Computed values

1. α-cristobalite SiO2(101) with 4.9 single silanols per nm², band of the symmetric Si-C stretch of CH3 bonded to Si (mixed with the symmetric Si-O stretch of O bonded to two Si; one mode per cell) at the reacting site before the step O-SiMe3* + MgCp2 → O-Mg(C5H5)* + Si(C5H5)Me3 (earlier: SiMe3(NMe2) binds at O-H and loses NMe2 as HNMe2), 1.6 nm² cell: rev-vdW-DF2 mean bond distance of the stretching bonds 1.871 angstrom
2. cubic NbC (niobium(IV) carbide) (Fm-3m), Os dissolved, rich limits set by the pure elements or spontaneous vacancies, ignoring other compounds: optB86b-vdW on r2SCAN geometries (remark: not checked against measurements; this route is in doubt) equilibrium interstitial diffusion activation energy Q in the Nb-rich limit, measured from its lowest-energy site 7.52 eV, equilibrium interstitial diffusion activation energy Q in the C-rich limit, measured from its lowest-energy site 7.65 eV